Simulation summary

tetragonal TiW<sub>2</sub>Au (P4<sub>2</sub>/mmc, tetragonal); r2SCAN; calculated density 15.79 g/cm3; decomposition energy (negative if stable) 368 meV/atom; cohesive energy (E<sub>coh</sub>) 5.89 eV atom⁻¹; DOS(E<sub>F</sub>) 1.00 per eV per atom
tetragonal MgIn<sub>5</sub> (I4/mcm, tetragonal); r2SCAN+rVV10; formation energy per atom -0.02 eV atom⁻¹